Computed values

Calculations on Hf1 Rh3 Sc2 in P4/mmm with DFT-r2SCAN yield an interband contribution to ε$_2$ at 3 eV of 7.2 and an interband contribution to ε$_2$ at 5 eV of 14.

Calculations on I4 Se1 Tl6 in P4/mnc with r²SCAN+rVV10 yield a linear pressure coefficient of E$_g$ of -180 meV/GPa, a calculated slope of E$_g$ versus the natural logarithm of volume of 2.92 eV, a calculated direct-gap volume deformation potential a$_V$ of 2.92 eV and a hydrostatic bulk modulus of 16.2 GPa.

With DFT-r2SCAN, we obtain for B2 Gd1 Ru2 in Fddd a Ru quadrupolar coupling constant C$_Q$ (absolute value) of 125 MHz, a highest pure quadrupole resonance frequency of ruthenium of 35.0 MHz, a principal component of the electric field gradient at the boron site of -1.19 ×10²¹ V/m², an EFG asymmetry parameter η at the B site of 0.62, a B quadrupolar coupling constant C$_Q$ (absolute value) of 1.17 MHz and a highest pure quadrupole resonance frequency of boron of 0.620 MHz.

Calculations on Cr1 Ti2 in I4/mmm with DFT-r2SCAN yield a lightness in the CIE L*a*b* color space of 78, a color coordinate a* of -1, a b* of 6 and a C* (CIELAB color) of 6.